{"compound": "diamond cubic silicon", "space_group": "Fd-3m", "system": "B_Si–In_Si complex, charge 0, atom: Si with 3 Si at 2.33 to 2.36 Å and 1 In at 2.54 Å, 2.5 Å from the defect", "method": "HSE06 ΔSCF on r²SCAN geometries", "remark": "such values missed their lab check; the ground state's spin is unsure; one k-point can split like atoms by about 0.3 eV; the frozen core may make Si's shifts 10 to 20% too large", "Si 2p binding energy shift with respect to the pristine bulk [eV]": -0.57}
{"compound": "Si(110)–SiO₂ interface model 2", "system": "Si atom (bonded to 4 O at 1.53 to 1.69 Å; 1.5 Å from the defect's centre; 3.0 Å into the amorphous SiO2 from the interface) at an O dangling bond (backed by one Si) (charge -1; 3.6 Å into the amorphous SiO2 from the interface) in a stack", "method": "r²SCAN ΔSCF on HSE06 geometries", "remark": "atoms' shifts narrowly missed their lab check; one small model of the interface; the frozen core made Si's shifts 12% too large in test molecules", "Si 2p CLS vs. the same atom with the defect absent [eV]": -2.45}
{"compound": "SiO2 on 3C-SiC(001)", "system": "Si atom (bonded to 4 C at 1.86 to 1.92 Å; 2.9 Å into the 3C-SiC from the interface) in a stack", "method": "PBEsol ΔSCF on HSE06 geometries", "remark": "atoms' shifts narrowly missed their lab check; one small model of the interface; the frozen core made Si's shifts 12% too large in test molecules", "core-level Si 2p binding-energy shift (relative to the mean line inside the 3C-SiC) [eV]": 0.07, "initial-state part of the Si 2p shift (relative to the mean line inside the 3C-SiC) [eV]": 0.00, "final-state (screening) part of the Si 2p shift (relative to the mean line inside the 3C-SiC) [eV]": 0.07}
{"compound": "HfO2/nitrided SiO2 on Si(001)", "system": "mean line of the regular Si atoms inside the amorphous SiO2 on the channel's upper face in a stack", "method": "HSE06 ΔSCF", "remark": "one small model of the interface; the frozen core made Si's shifts 12% too large in test molecules; includes this model's interface dipole", "Si 2p core-electron binding energy shift (ΔCEBE), with the average inside the silicon set to zero [eV]": 3.66}
{"compound": "SiO₂/Si₃N₄", "system": "Si atom (bonded to 3 N at 1.79 to 2.07 Å; 3.5 Å from the defect's centre; 6.2 Å into the amorphous Si3N4 from the interface) at an N vacancy (charge -3; 4.6 Å into the amorphous Si3N4 from the interface) in a stack", "method": "r²SCAN ΔSCF on HSE06 geometries", "remark": "atoms' shifts narrowly missed their lab check; one small model of the interface; atoms move off their sites; the frozen core made Si's shifts 12% too large in test molecules; not converged with the cell's size", "E_B − ⟨E_B⟩ for Si 2p (average taken inside the amorphous Si₃N₄ without the defect) [eV]": -3.24}